Calculated properties

- P2 Pd3 Ra1 (space group C2/m, monoclinic), (111̄) face: r2SCAN specific surface energy 0.73 J/m²